Calculated properties

DFT (PBE) run on Ti3Al4 (No. 12) finished: density of states within about 0.2 eV of the Fermi energy = 0.744 states/eV per atom